Calculated properties

Li1 O2 Sc1 (space group P6_3/mmc) / DD-r²SCANH / computed smallest direct gap: 6.606 eV
Al1 As5 Ga2 In2 (space group Imm2), fixed In2Ga2AlP5 cell / HISS / computed smallest direct gap: 1.803 eV
As1 Co2 Sb1 Se2 (space group P2_1), fixed Co2SbAsS2 cell / SOGGA11-X / computed smallest direct gap: 3.258 eV
NaYO2 (space group P63/mmc), +1% uniaxial strain along [11-20] / DSH / computed smallest direct gap: 7.267 eV